First-principles data

Task: estimate the HSE result for andalusite-type Al2GeO5.
Answer: volume 11.3 Å³ per atom

Task: estimate the r²SCAN result for Mg3PtAg2 [P-3m1].
Answer: net moment 0.00 μB per atom

Task: estimate the r²SCAN result for the (021) surface of Hf3SnO8 [P2].
Answer: surface energy 1.61 J/m²

Task: estimate the r²SCAN result for Fe5Co4Ge [C2/m].
Answer: shear modulus 109 GPa and Young's modulus 274 GPa

Experimentally, CuGaSe2 (I-42d) has a formation enthalpy of -316.6 kJ/mol.
Task: estimate the r²SCAN+rVV10 result for chalcopyrite CuGaSe2 [I-42d].
Answer: energy of formation -0.56 eV per atom

Task: estimate the r²SCAN+rVV10 result for Cs2Ba2O3 [P2_1/c].
Answer: bulk modulus 33 GPa

Q: What does r²SCAN+rVV10 give for the (001) Ca3SnSe4 surface [P4/mmm]?
A: The surface energy is 0.44 J/m².

Q: What does r²SCAN give for the (0001) PbSb2O6-type SrSb2O6 surface [P-31m]?
A: The ionization potential is 4.98 eV.

Task: estimate the r²SCAN+rVV10 result for the (100) monoclinic K2TeBr6 surface [P2_1/c].
Answer: surface energy 0.17 J/m²

Q: What does r²SCAN give for Hf3Zn5 [Cmcm]?
A: The volume is 16.8 Å³ per atom.

Q: What does r²SCAN+rVV10 give for the (010) K2Ag2SnSe4 surface [P2/c]?
A: The surface energy is 0.41 J/m².

Q: What does HSE give for MgInCl3 [P6_3/mmc]?
A: The theoretical band gap is 4.64 eV.

Task: estimate the HSE result for CdAsP [I2_12_12_1].
Answer: theoretical least direct gap 1.76 eV

Task: estimate the a fit to the RPA's screening (on r²SCAN's bands) result for Zn2In2O5 [R3m].
Answer: inverse range of the screening 1.38 Å⁻¹

Q: What does r²SCAN give for the (101) Ti2NbAl5 surface [I4/mmm]?
A: The surface energy is 1.85 J/m².

Task: estimate the r²SCAN result for the (0001) surface of Nb2Mn3Ni [P63/mmc].
Answer: work function 3.61 eV

In the lab, CaH2 (Pnma) shows a formation enthalpy of -0.6433 eV/atom (298 K).
Task: estimate the r²SCAN result for CaH2 [P4_2/mnm] (no spin).
Answer: energy of formation -0.55 eV per atom

Q: What does r²SCAN give for Mn4Al11 [P-1]?
A: The bulk modulus is 92 GPa.

Q: What does r²SCAN give for Y3C2 [C2/m]?
A: The energy of formation is -0.41 eV per atom.

Q: What does r²SCAN give for Li2InAlSe4 [I-4]?
A: The bulk modulus is 37 GPa.

Q: What does r²SCAN give for NaSr3SbO6 [R-3c]?
A: The volume is 14.5 Å³ per atom.

When NaNbO3 (lueshite, Pbcm) is measured, the density is 4.44 g/cm³.
Q: What does r²SCAN give for rhombohedral NaNbO3 [R3c]?
A: The density is 4.55 g/cm³, the energy above competing phases is -51 meV/atom and the cohesive energy is 5.95 eV/atom.

Q: What does HSE06 fit to orders give for Co2Mn3O8 [Pmn2_1] (transition: Curie)?
A: The mean-field Curie temperature by the fit to orders in HSE06 is 207 K, the Curie-Weiss temperature by the fit to orders in HSE06 is -175 K, the magnon bandwidth by the fit to orders in HSE06 is 46 meV and the spin-wave stiffness by the fit to orders in HSE06 is 154 meV Å².

Task: estimate the HSE result for LiTlCl2 [Cmcm].
Answer: theoretical band gap 4.14 eV